Computed values

1. Mn2PdNiSb2 in R3m, under +2% of biaxial strain in the (0001) plane ({111} on the underlying cubic axes): rSCAN density of states N(E) averaged over approximately EF ± 0.4 eV 0.304 states/eV per atom, spin polarization P close to the Fermi level 40.62 %, largest local spin magnetic moment μ_spin 4.056 μB
2. Hf2TiSe4Te2, neutral Se vacancy (site 2 of 4) in a sheet, 27-atom cell: DFT-HSE06 (remark: doubtful) work function φ 4.71 eV
3. Ba3Fe3Si2TaO14 in P321, neutral Si interstitial, 46-atom cell, from the pure elements: r2SCAN+rVV10 (remark: not the ground state) ΔEf -1.53 eV
4. chalcopyrite CuBS2, Zn at the B position, substitution level 1/10: PET-OMAD-S (machine-learned potential) ΔE_sub -0.20 eV
5. Mg3Sc3Pd2Au in P-62m: DFT-PBEsol wavenumber of the lowest-lying optical phonon at the Brillouin zone centre (negative if imaginary) 77.89 1/cm
6. cobalt gallium germanide (Co2GaGe) in Fm-3m, #225, (110) surface plane, t_film = 6.1 Å: DFT-PBEsol density of states N(E) averaged over approximately EF ± 0.2 eV 0.701 states/eV per atom, spin polarization P close to the Fermi level -1.95 %, largest local spin magnetic moment μ_spin 0.085 μB
7. rock-salt InP: AM05 density of states N(E) averaged over approximately EF ± 0.4 eV 0.520 states/eV per atom
8. Ba3In2O4S2 in I4/mmm, (101) surface, 4.2 Å film: DFT-HSE06 calculated band gap 2.10 eV